DFT results

[LDA] Cd1 Rb1 Sb1 (P4/nmm), biaxial ε_∥ = +1.2%, (001) plane: calculated band gap = 0.00 eV
[r2SCAN+D4] WZ indium(III) phosphide (remark: doubtful): mean electronic relative permittivity = 9.274; vs lab value: InP (F-43m): electronic permittivity 9.52 (single crystal, optical value extrapolated to zero energy)
[AM05] Nb2 Ru5 Ti3 (P2/m): density of states within about 0.2 eV of the Fermi level = 0.716 states/eV per atom
[r²SCAN] LaAsO₄ (lanthanum arsenate) (I4₁/amd), P = 16 GPa: static dielectric constant = 9.4
[GGA-PBE] CdS (cadmium(II) sulfide) (P6₃mc), [112̄0], [11̄00] shear strain component = +2.4%: hole mass (harmonic mean over directions) = 0.329 m_e, energy relative to the unstrained cell = 0.809 meV/atom, shear stress = 0.407 GPa; vs lab value: unstrained CdS (wurtzite, P63mc): hole mass 0.8 m_e
[MACE-MPA-0 (machine-learned potential)] Cu6 V1 Zr1 (Pmm2) (remark: without LO-TO splitting): highest zone-center phonon = 225 cm⁻¹
[r²SCAN] Ag2 Bi1 Cu7 Sn2 (P3m1): calculated band gap = 0.00 eV
[GGA-PBEsol] CaSrPb2O6 (P4/mmm), on the lattice of CaSrTi2O6: calculated band gap = 0.53 eV
[GGA-PBEsol] 2H-aluminum nitride, uniaxially strained by +2% along [0001]: lowest optical phonon at the zone centre (negative if imaginary) = 231.1 cm⁻¹
[GGA-PBE] Co2 Ge1 Zn1 (Fm3̄m): calculated band gap = 0.00 eV
[GLLB-SC] Al1 B1 Ga1 N3 (P3m1): hole mass (harmonic mean over directions) = 0.825 m_e
[GFN1-xTB (tight binding)] Al1 Ga3 P4 (R3m), [11̄00], [112̄0] shear strain component = +6.75%: energy relative to the unstrained cell = 13.41 meV/atom, shear stress = 2.865 GPa
[r²SCAN] face-centered cubic copper: bulk modulus = 162 GPa; vs lab value: bulk modulus 140 GPa (fcc)
[PET-OMat-S (machine-learned potential)] C2 Ge2 Si3 Sn1 (Cm): shear modulus (Hill average) = 68.66 GPa, Young's modulus (Hill average) = 168.8 GPa, Poisson's ratio (Hill average) = 0.229, Vickers hardness (empirical estimate) = 10.37 GPa, longitudinal speed of sound in a polycrystal = 6.508 km/s, transverse speed of sound in a polycrystal = 3.856 km/s
[GGA-PBE] hexagonal close-packed zinc (remark: without LO-TO splitting): highest zone-center phonon = 131 cm⁻¹; vs lab value: highest zone-centre phonon 4.57 THz (hcp, 80 K, Γ3+ mode)
[LDA] SrTiO₃ (strontium titanium oxide) (P4mm): formation energy = -3.60 eV per atom; vs lab value: SrTiO3 (Pm-3m): formation enthalpy -400.9 kcal/mol, or -3.477 eV/atom (298 K)
[MACE-MPA-0 (machine-learned potential)] O6 Pb2 Sn1 Ti1 (P4/mmm) (remark: without LO-TO splitting): highest zone-center phonon = 704 cm⁻¹
[GGA-PBEsol] Ba1 Cl3 Li1 (Pm3̄m): calculated band gap = 4.15 eV
[SevenNet-0 (machine-learned potential)] Ca2 Lu1 O6 Ta1 (P4/mmm) (remark: without LO-TO splitting): highest zone-center phonon = 828 cm⁻¹
[LDA] Fe1 Mn1 Te2 (P3̄m1), uniaxially strained by -1% along [0001]: mean Fermi velocity = 3.078 10⁵ m/s, largest spin moment on one atom = 3.941 μB
[revPBE+D3(BJ)] Cd4 S3 Se1 (P4̄3m): electron effective mass = 0.12 electron masses
[GGA-PBE] CeMoSi (P4/nmm): density of states within about 0.2 eV of the Fermi level = 2.217 states/eV per atom
[GGA-PBE] Cd3 S2 Se2 Zn1 (P3m1): volume = 26.2 Å³ per atom
[GGA-PBEsol] MgZnCu (Imma): density of states within about 0.2 eV of the Fermi level = 0.231 states/eV per atom